{"compound": "Ga3P2As", "space_group": "P3m1", "system": "on the lattice of In3P2As", "method": "PBE", "bulk elastic modulus [GPa]": 18}
{"compound": "In2Al2As3P", "space_group": "Pm", "method": "r2SCAN", "bulk elastic modulus [GPa]": 69}
{"compound": "Sn7Ge2Si7", "space_group": "P3m1", "method": "GFN1-xTB (tight binding)", "bulk elastic modulus [GPa]": 54}
{"compound": "zinc blende CdS", "space_group": "F-43m", "experiment": "CdS (P63mc): bulk modulus = 61.5 GPa", "method": "revPBE+D3(BJ)", "bulk elastic modulus [GPa]": 60}
{"compound": "Ti4CN2", "space_group": "I4/mmm", "method": "PET-MAD-S 1.6 (machine-learned potential)", "bulk elastic modulus [GPa]": 203}
{"compound": "Pb2SSe", "space_group": "Fd-3m", "method": "PET-OMAD-S (machine-learned potential)", "bulk elastic modulus [GPa]": 51}
{"compound": "CeLaFe4", "space_group": "F-43m", "method": "PET-OMat-S (machine-learned potential)", "bulk elastic modulus [GPa]": 73}
{"compound": "cubic antiperovskite La3AlN", "method": "PBEsol", "bulk elastic modulus [GPa]": 72}